Calculated properties

Within DFT (r2SCAN), MoZrGe (P-62m, hexagonal) is found to have a maximum magnetic moment on an individual atom of 0.58 μB, a Js of 0.17 T, a Fermi-level spin polarization magnitude of 52 % and an energy gain of the FM state over the most stable alternative spin configuration of 19 meV per magnetic atom.
Within r2SCAN+U, Rh2O3(II)-type Cr2O3 is found to have a maximum magnetic moment on an individual atom of 2.38 μB, a Js of 0.00 T and an energy gain of the FM state over the most stable alternative spin configuration of -19 meV per magnetic atom. As measured, Cr2O3 (R-3c) has an ordered moment of 2.8 μB (for Cr, 4.2 K).
Mn6Cu2LiTe9 (Imm2, orthorhombic) was studied in DFT (r2SCAN), where its maximum magnetic moment on an individual atom equals 4.31 μB, its Js equals 0.59 T, its Fermi-level spin polarization magnitude equals 100 % and its energy gain of the FM state over the most stable alternative spin configuration equals 52 meV per magnetic atom.
Within DFT (r2SCAN), MoV3N4 (P63/mmc, hexagonal) is found to have a maximum magnetic moment on an individual atom of 1.12 μB, a Js of 0.00 T, a Fermi-level spin polarization magnitude of 0.00 % and an energy gain of the FM state over the most stable alternative spin configuration of -100 meV per magnetic atom.
Within r2SCAN+U, OsCuRb2O6 (I4/mmm, tetragonal) is found to have a maximum magnetic moment on an individual atom of 0.71 μB, a Js of 0.00 T and an energy gain of the FM state over the most stable alternative spin configuration of -40.1 meV per magnetic atom.
MoTc6Ge (P4/mmm) was studied in DFT (r2SCAN), where its maximum magnetic moment on an individual atom equals 0.81 μB, its Js equals 0.00 T and its Fermi-level spin polarization magnitude equals 0.00 %.
TiMg2H6 (P-3m1, trigonal) was studied in DFT (r2SCAN), where its maximum magnetic moment on an individual atom equals 0.33 μB, its Js equals 0.00 T, its Fermi-level spin polarization magnitude equals 0.00 % and its energy gain of the FM state over the most stable alternative spin configuration equals -6 meV per magnetic atom.
Within r2SCAN+U, LiZnCr(PO4)2 (P3) (remark: the magnetic order is undecided) is found to have a maximum magnetic moment on an individual atom of 2.44 μB, a Js of 0.24 T and an energy gain of the FM state over the most stable alternative spin configuration of 0.0 meV per magnetic atom.